Crystal  Space group  Functional  Average volume per atom [Å³/atom]
tetragonal Ge1 Nb2 Si3 Ta4 Zr2  I4mm  MACE-MPA-0 (machine-learned potential)  18
orthorhombic Cd1 Cs1 K1 Mg1 Sb2  Pmm2  DFT (LDA)  33
SmOF  R-3m  DFT (r2SCAN)  14
Co2AlGa3  Pn-3m  DFT (r2SCAN)  15
monoclinic Ag1 Cu1 Ga2 V4  Pm  vdW-DF2  16
tetragonal Hg1 Na2 Se4 Sn1  I-42m  PET-OMAD-S (machine-learned potential)  25
Co4Hf2Si3Ge  Amm2  N12  13
monoclinic Al2 Ba1 Ga3 Zn2  Cm  PET-MAD-S 1.6 (machine-learned potential)  20